When the reaction NiCl2* + Al* → AlCl* + NiCl* on Al/Ni-terminated NiAl(110) precovered with 12.8 Al per nm² (supercell area of 0.94 nm²) is calculated with harmonic transition-state theory on optB88-vdW//rev-vdW-DF2 (remark: the same calculation in rev-vdW-DF2 missed its lab check on clean surfaces' barriers; it may split as it lands; the surface itself rearranges; the barrier may be too low, as DFT didn't follow the whole path; a lower minimum lies just before the saddle; DFT didn't follow the whole path; may be too fast, as any rise to the separated fragments isn't counted), the log10 of the forward rate constant in site⁻¹ s⁻¹ at 200 °C and unit coverages is 13.0, the log10 of the forward rate constant in site⁻¹ s⁻¹ at 300 °C and unit coverages is 13.1 and the log10 of the forward rate constant in site⁻¹ s⁻¹ at 400 °C and unit coverages is 13.1.
When H loss from adsorbed SiH4 to give SiH3* and H* on the Co/Si termination of CoSi(100) in the presence of preadsorbed Si (13.7 atoms nm⁻²) (supercell area of 1.17 nm²) is calculated with rev-vdW-DF2 (remark: this method missed its lab check on clean surfaces' barriers), the energy barrier for the surface reaction from the adsorbed initial state is 0.68 eV, the ETS − E(separately adsorbed products) is 1.68 eV and the transition-state energy referenced to the vapor-phase reactant is 0.41 eV.
When an In atom (neighbours O at 2.02, 2.08, 2.13, 2.14 and 2.27 Å; nearest metal Zn at 3.02 Å; 1.92 Å from the defect) at an O vacancy (charge +2; the missing O was bonded to 3 In; nearest metals In at 1.9 Å, In at 2.1 Å, In at 3.0 Å, In at 3.6 Å and In at 3.7 Å) in amorphous indium-zinc oxide (5:1 In:Zn) is calculated with r²SCAN ΔSCF (remark: not checked against measurements; a learned potential made the glass; includes a lasting rearrangement of the glass; without the cell's charged background, about 0.2 eV higher per unit of positive charge), the In 3d binding energy relative to the average for indium in the defect-free film is -0.13 eV.
We ran r²SCAN molecular dynamics on one impact of a neutral 50 eV Ar atom on (2×1)-reconstructed silicon (100) surface with one fluorine atom bonded to each dimer atom (at 55° polar incidence onto a 0 K slab, trajectory passing 1.84 Å from F 1.5 Å over the top and 1.23 Å from F 1.5 Å over the top, depths measured from the host's highest atom, positive downward, negative above) (remark: one trajectory, not a mean) and found that its kinetic energy of the substrate at t = 0.8 fs is 0.00 eV, its kinetic energy of the substrate at t = 5 fs is 0.00 eV, its kinetic energy of the substrate at t = 9.2 fs is 0.00 eV, its kinetic energy of the substrate at t = 13.4 fs is 0.01 eV, its kinetic energy of the substrate at t = 17.6 fs is 0.10 eV and its kinetic energy of the substrate at t = 21.9 fs is 0.53 eV.